LAK on r2SCAN geometries run on indium gallium oxide (amorphous, 1 In per 5 Ga), O atom (bonded to 2 In and 1 Ga; 3.56 Å from the defect) at an O vacancy holding one H (charge +1; as H on metal; the missing O was bonded to 1 In and 2 Ga; nearest metals Ga at 1.6 Å, Ga at 2.0 Å, In at 2.5 Å, Ga at 3.3 Å and Ga at 3.6 Å) (remark: such values missed their lab check; a learned potential made the glass) finished: ¹⁷O QCC (C_Q) = 5.81 MHz
HSE06 on r2SCAN+rVV10 geometries run on magnesium and tantalum co-doped zinc blende GaN, 4.17 at.% Mg and 2.08 at.% Ta on the cation sublattice, zero pressure, one Ga45Mg2TaN48 SQS (remark: not checked against measurements) finished: valence band top measured from that of the wurtzite phase, using anion alignment = 0.24 eV, CBO with respect to the wurtzite phase (anion-aligned, positive if higher than in wurtzite) = -0.21 eV
DFT-r2SCAN run on amorphous indium gallium zinc oxide with an atomic ratio of In:Ga:Zn = 2:1:1, O atom (bonded to 3 In; 3.59 Å from the defect) at an O vacancy holding two H (charge +2; as one H on metal and a hydroxyl; the missing O was bonded to 1 In, 2 Ga and 1 Zn; nearest metals Ga at 1.7 Å, Zn at 2.0 Å, In at 2.2 Å, Ga at 2.9 Å and In at 3.8 Å) (remark: such values missed their lab check; a learned potential made the glass) finished: ¹⁷O QCC (C_Q) = 5.54 MHz, quadrupolar asymmetry parameter ηQ = 0.42
RPBE at r2SCAN's lattice run on m-ZrO2, substitutional Ti on the Zr site complexed with substitutional C on the O site (Ti_Zr–C_O), charge +4, at a 3-fold site of O, C1 symmetry, local vibrational mode: the highest of 2, mainly a stretch of O-C (remark: its lab check passed, but had no case like this; the structure may be metastable in r2SCAN) finished: harmonic vibrational wavenumber = 1428 cm⁻¹
r2SCAN+rVV10 run on Bi_3 on Si(111) terminated with 1 ML CH3, counted as one CH3 per top Si atom, unreacted adsorbed state (remark: this method missed its lab check) finished: E(heaped or upright) − E(flat-lying) = 0.08 eV
HSE06-D3(BJ) on r2SCAN+rVV10 geometries run on bilayer of PtSSe (S-Pt-Se from the bottom) on PtSe2 in AbC CaB stacking, site order bottom to top, uppercase = anion, coherently strained layers (remark: not checked against measurements) finished: out-of-plane potential difference (top minus bottom, in vacuum) = 726.3 mV
DD-r2SCAN run on A-La2O3, substitutional Ge on the La site complexed with substitutional Al on the La site (Ge_La–Al_La), most stable configuration of each charge state (remark: not checked against measurements) finished: charge-state -1 relaxation volume, Fermi level pinned to the valence band edge = -9.0 Å3, relaxation volume (charge state -1, electron reservoir at the CBM) = -9.5 Å3, dΔE_f/dε for (001) in-plane biaxial strain (positive in tension), q = -1, εF = 0 at the VBM = 356 meV/%, dE_f/dε for uniaxial stress ∥ [100] (ε > 0 in tension, q = -1, EF = E_VBM, min. over orientations) = 41 meV/%, maximum strain derivative of the defect formation energy over orientations, uniaxial tension along [100], charge state -1, Fermi level at the VBM = 82 meV/%
r2SCAN+rVV10 run on bare Mo(110) surface, gain peak (mostly the umbrella of CH3 bonded to three Mo) in the infrared difference spectrum (after less before, reacting groups only, field normal to the surface, 20 cm-1 line width) of the step Pt(MeCp)Me3 → Pt(MeCp)Me2* + Me*, lateral cell size 1.1 nm² (remark: not checked against measurements; other bonds also changed, which the equation doesn't show; the product may have lower forms) finished: per-cell gain in infrared absorption intensity, given as that of one equally tall line = 5.2 km/mol
DFT-r2SCAN run on amorphous In-Zn oxide (In:Zn = 1:5), Zn atom (bonded to 4 O; 3.51 Å from the defect) at an O vacancy (charge 0; the missing O was bonded to 1 In and 3 Zn; nearest metals Zn at 1.5 Å, Zn at 2.0 Å, Zn at 2.4 Å, In at 2.5 Å and Zn at 3.1 Å) (remark: such values missed their lab check; a learned potential made the glass) finished: zinc-67 quadrupolar coupling C_Q = -9.2 MHz, quadrupolar asymmetry parameter ηQ = 0.63
HISS run on H_i near the interface of Al0.5Ga0.5N grown pseudomorphically on GaN(0001), 6.3 Å deep on the Al0.5Ga0.5N side of interface 1 with Ga-polar (0001) GaN, q = +1: 1 Ga + 1 N neighbours, q = -1: 1 Al + 2 Ga neighbours (remark: one site in one model; the H stays a proton, with its electrons on the stack's own atoms; its depth differs with its charge; the same calculation in HSE06 missed its lab check) finished: U_eff (q = 0) = -1.77 eV
DFT-r2SCAN run on TaN in P-62m, La diffusion by exchange with a vacancy, replacing tantalum, with a tantalum-site vacancy as its partner (remark: not checked against measurements; a structure wasn't relaxed in its final electronic state; activation energies built on it missed their lab check) finished: diffusion barrier along [001] = 5.31 eV, upper bound on the barrier to 3D long-range migration, Em = 5.65 eV, highest saddle-point energy for solute jumps, relative to the most stable solute–vacancy pair = 4.87 eV
r2SCAN+rVV10 run on InF3 surface with (01-12) orientation, ligand transfer F* + SnCl4 → Cl* + SnFCl3, which hands Cl to a top In atom (originally bonded to 6 F), lateral cell area of 1.17 nm² finished: bond distance of the new Cl–In bond in the final state = 2.55 Å
DFT-r2SCAN run on TiSi2 in Cmcm, Pd migration by the interstitial mechanism, axes a < c < b finished: Bader charge on Pd in the most stable configuration = -2.40 e, local magnetic moment on Pd in the most stable configuration = 0 μ_B, relaxation volume in the lowest-energy state = 25.1 Å3, nearest palladium-silicon separation in the lowest-energy state = 2.22 Å, nearest palladium-titanium separation in the lowest-energy state = 2.80 Å
DD-PBE0 on HSE06 geometries run on zinc-blende BN, H interstitial complexed with substitutional C on the B site (H_i–C_B), charge +1, spin 1/2, about C3v symmetry, nucleus: C with 1 H at 1.27 Å and 3 N at 1.44 Å, part of the defect and with the most spin finished: A_iso(¹³C) = 142 MHz, ¹³C anisotropic hyperfine parameter b (A∥ = a + 2b) = 72.3 MHz, N↑ − N↓ in the atom's Voronoi cell = 0.457 electrons
PBEsol on HSE06 geometries run on MgO in Fm-3m, Cu on Mg's site, charge +1, spin 1, about Oh symmetry, nucleus: Mg with 6 O at 2.08 to 2.11 Å, 2.98 Å from the atom with the most spin, mean of 12 alike finished: N↑ − N↓ in the atom's Voronoi cell = -0.002 electrons
r2SCAN with semicore states run on amorphous indium gallium zinc oxide with an atomic ratio of In:Ga:Zn = 2:1:3, O atom (bonded to 3 In and 1 Ga at 1.91 to 2.34 Å), quenched structure 7, no defects (remark: such values missed their lab check; a learned potential made the glass) finished: ¹⁷O QCC (C_Q) = 1.79 MHz